First-principles data

Within r2SCAN+rVV10, K2Pd2NpSe4 (C2/m) is found to have a heat of formation of -1.13 eV/atom.

Rb<sub>2</sub>Pb<sub>3</sub>O<sub>6</sub> (C2/m) was studied in r2SCAN, where its hole effective mass at 4 degrees from the direction perpendicular to the bc plane equals 5.3 m₀, its b-axis hole effective mass equals 9.3 m₀ and its hole mass 4° off the c-axis equals 22 m₀.

Within r2SCAN+rVV10, C<sub>16</sub>H<sub>20</sub>CuMo<sub>6</sub>N<sub>6</sub>O<sub>22</sub> (P-1) is found to have a distance between the nearest copper and nitrogen atoms of 2.00 Å.

K2Ag2BaCl6 (C2/m) was studied in r2SCAN+rVV10, where its distance between the nearest silver and chlorine atoms equals 2.44 Å, its distance between the nearest barium and chlorine atoms equals 3.03 Å and its distance between the nearest potassium and chlorine atoms equals 3.06 Å.